compound; case; method; remark; result
reaction CH3C(CH2)CHC(CH2)(CH3)O* → dmpd* + O* on Ru(10-15); dmpd: 2,4-dimethylpentadienyl; optB88-vdW//rev-vdW-DF2; not checked against measurements; ΔE_rxn (species adsorbed separately) -1.83 eV
the reaction (CH3)3CNH2* → CH3C(CH2)(CH3)NH2* + H* on Cu(111); -; RPBE//rev-vdW-DF2; not checked against measurements; ΔE_rxn (species adsorbed separately) 1.10 eV
AlH(CH3)2F* + TiF3* → Ti(CH3)F3* + AlH(CH3)F* step on the (110) surface of Al3Ti with Al termination; -; optB88-vdW//rev-vdW-DF2; this method puts whole depositions too far uphill; ΔE_rxn (species adsorbed separately) -0.54 eV
CH3NHC(ads) → CH3NC(ads) + H(ads) on Ni-terminated δ-Ni2Si(100) (axes b < a < c); -; RPBE//rev-vdW-DF2; not checked against measurements; ΔE_rxn (species adsorbed separately) -0.42 eV
Si(111), with one H on each top Si atom; etch step (*Si)3SiH + H(g) → (*Si)2SiH2 + *Si• (H• breaking the Si-Si back bond), 1.15 nm² cell; RPBE//r2SCAN+rVV10; not checked against measurements; ΔE_rxn (separated reactants → product) -0.67 eV
the reaction NHNH* → 2 NH* on Hf/N-terminated HfN(100); -; RPBE//rev-vdW-DF2; "not checked against measurements; the program warned about an electronic state"; ΔE_rxn (species adsorbed separately) -0.83 eV
amorphous MoO3 slab with a surface OH density of 4.1 per nm², modeling the native oxide on molybdenum; "reaction O-H* + MoO2Cl2 → O-MoO2Cl* + HCl at a full inhibitor layer of 3-hexyne (bound by hexyne + H* → C6H11*; 2.7 per nm²), 1.46 nm² cell"; HSE06-D3(BJ)//r2SCAN+rVV10; "not checked against measurements; one patch of a glass that a learned potential made; the separated products may be too high"; overall energy change of reaction from isolated reactants to isolated products 0.68 eV
amorphous HfO2 film surface with an areal OH density of 6.7/nm²; "reaction O-H* + Hf(OtBu)4 → O-Hf(OtBu)3* + tBuOH (Hf(OtBu)4 = tetrakis(tert-butoxo)hafnium) at a full inhibitor layer of butanethiol (bound by BuSH + OH* → C4H9S* + H2O; 3.3 per nm²), less one molecule per cell,, 1.19 nm² cell"; r2SCAN+rVV10; "not checked against measurements; one patch of a glass that a learned potential made; the separated products may be too high"; overall energy change of reaction from isolated reactants to isolated products -0.67 eV
surface reaction TaI5* + H* → TaI4* + HI* on the Si-terminated TaSi2(10-12) surface; -; RPBE//rev-vdW-DF2; this method puts whole depositions too far uphill; ΔE_rxn (species adsorbed separately) 0.10 eV
the reaction CH2CHC(O)CHCHC* + O* → CH2CHC(O)CHCC* + OH* on Rh(211); -; r2SCAN+rVV10//rev-vdW-DF2; "not checked against measurements; the slab's lower magnetic state isn't used"; ΔE_rxn (species adsorbed separately) -0.17 eV
Mo(321) surface reaction Cp → cyclo[CCHCHCHCH] + H (all species adsorbed); -; rev-vdW-DF2; not checked against measurements; ΔE_rxn (species adsorbed separately) -0.28 eV
model native oxide of Cu: Cu2O(100), bridging OH coverage 5.6 per nm²; "reaction O-[C3H9Si]* + MoCl5 → O-MoCl4* + [C3H9Si]Cl at a full inhibitor layer of (dimethylamino)trimethylsilane (bound by SiMe3(NMe2) + H* → SiC3H9* + C2H7N; 2.8 per nm²), 1.43 nm² cell"; rev-vdW-DF2//r2SCAN+rVV10; not checked against measurements; overall energy change of reaction from isolated reactants to isolated products -1.11 eV